Calculated properties

Formula  Case  Functional  Remark  Lattice thermal conductivity at 200 K [W/(m K)]  Lattice thermal conductivity at 400 K [W/(m K)]  Lattice thermal conductivity at 600 K [W/(m K)]
zinc-blende aluminum antimonide  C_Al, net charge +1 per defect, number density 1 x 10^20/cm^3, scattering by free charge carriers excluded  r2SCAN + T-matrix and Boltzmann transport  this method missed its lab check on dopants that give free carriers; the defect's scattering is probably a little low  45.0  24.5  17.0